## CuPt-ordered In0.5Ga0.5Sb
PET-MAD-S 1.6 (machine-learned potential) results
E_f: -0.21 eV/atom

## Sn2GeSi3N8 (space group Pm)
PBE+D3 results
remark: doubtful: it includes the strain energy of another functional's geometry
E_f: -0.37 eV/atom

## HfO2 (space group P-3m1), sheet, 1 layer
r²SCAN results
remark: doubtful: it includes the strain energy of another functional's geometry
E_f: -3.50 eV/atom

## TiP (space group P63/mmc, No. 194)
LDA results
remark: doubtful: it includes the strain energy of another functional's geometry
E_f: -1.34 eV/atom
experiment: formation enthalpy = -282.8 kJ/mol (298 K)

## Mg2Cd2SeTe3 (space group C2)
r²SCAN results
E_f: -0.88 eV/atom

## Mg3CdHg5Zn3S12 (space group P31m)
LDA results
remark: doubtful: it includes the strain energy of another functional's geometry
E_f: -0.74 eV/atom

## InAsSb2Se2Te4 (space group Imm2, No. 44)
LAK results
remark: doubtful: it includes the strain energy of another functional's geometry
E_f: 0.15 eV/atom

## θ-Al2O3 (space group C2/m)
PBE+D3(BJ) results
remark: doubtful: it includes the strain energy of another functional's geometry
E_f: -3.06 eV/atom
experiment: Al2O3 (α, R-3c): formation enthalpy = -1675.7 kJ/mol

## ordered AlP0.5Sb0.5 (space group R3m, No. 160)
PET-MAD-S 1.6 (machine-learned potential) results
E_f: -0.40 eV/atom

## ordered In0.6Al0.4P0.8As0.2 (space group R3m, No. 160)
LDA results
E_f: -0.33 eV/atom

## Ga6N5P (space group Cm, No. 8)
r²SCAN results
E_f: -0.48 eV/atom

## Ga6AsSb5 (space group Cm)
PBE results
E_f: -0.18 eV/atom

## BiSbTe3 (space group R3m, No. 160)
PET-OMAD-S+D3(BJ) (machine-learned potential) results
E_f: -0.17 eV/atom

## CoCuAl2 (space group P4/mmm, No. 123)
MACE-MPA-0 (machine-learned potential) results
E_f: -0.42 eV/atom

## ordered Hf0.5Zr0.5N (space group P-6m2, No. 187)
PET-OMAD-S (machine-learned potential) results
E_f: -1.93 eV/atom

## NiFe (space group C2)
PBEsol results
E_f: -0.01 eV/atom

## ScGe2SbS5 (space group P3m1), sheet, 1 layer
rev-vdW-DF2 results
E_f: -0.78 eV/atom

## WMoB2 (space group I-4m2)
PBEsol results
E_f: -0.50 eV/atom

## Hf2TiC3 (space group P-3m1, No. 164)
PET-OMAD-S (machine-learned potential) results
E_f: -0.95 eV/atom

## SrPb2F6 (space group P-3m1)
SevenNet-0 (machine-learned potential) results
E_f: -2.89 eV/atom

## ordered Ga0.5Al0.5P0.5Sb0.5 (space group R3m, No. 160)
PBE results
remark: doubtful: it includes the strain energy of another functional's geometry
E_f: -0.23 eV/atom

## ZrSnS2Se2 (space group Pm, No. 6), 2D form, 1-layer slab
optB88-vdW results
remark: doubtful: it includes the strain energy of another functional's geometry
E_f: -0.91 eV/atom

## gamma-CuTi-type ZrAg
LDA results
remark: doubtful: it includes the strain energy of another functional's geometry
E_f: -0.16 eV/atom

## ordered ScTa0.5Nb0.5O4 (space group Immm, No. 71)
PBEsol results
E_f: -3.16 eV/atom

## Li2GeS3 (space group Cc, No. 9)
r²SCAN results
remark: doubtful: it includes the strain energy of another functional's geometry
E_f: -1.04 eV/atom

## AlB2 (space group P6/mmm, No. 191)
PET-OMAD-S (machine-learned potential) results
E_f: -0.04 eV/atom
experiment: formation enthalpy = -67 kJ/mol (hexagonal)

## ordered V6Cd0.5Hg0.5Ge (space group Fm-3, No. 202)
PBEsol results
E_f: -0.06 eV/atom

## As2S2Se (space group I41md, No. 109)
rev-vdW-DF2 results
E_f: -0.04 eV/atom

## Ti3In (space group Imm2, No. 44)
PBEsol results
E_f: -0.08 eV/atom

## ordered Sn0.25Si0.5Ge0.25O2 (space group P1, No. 1)
WC results
remark: doubtful: it includes the strain energy of another functional's geometry
E_f: -2.11 eV/atom

## xenotime-type ScPO4
PBEsol results
E_f: -3.02 eV/atom

## GeSi5 (space group Imm2, No. 44)
LDA results
remark: doubtful: it includes the strain energy of another functional's geometry
E_f: 0.01 eV/atom